Calculated properties

AlGeTe3 [No. 162] by an optimally tuned hybrid (PBE-based, with a spin-orbit correction) -> calculated excess of the least direct gap over the band gap, by the optimally tuned hybrid 0.05 eV
Sr3SiO [Pnma] by r2SCAN+rVV10 -> bulk modulus 52 GPa
langasite-type Ba3Ga3NbSi2O14 by hybrid DFT (HSE06) -> calculated least direct gap 5.30 eV, calculated band gap with spin-orbit coupling 5.19 eV
Ta2WRu [Fm-3m] by DFT (r2SCAN) -> energy of formation -0.32 eV/atom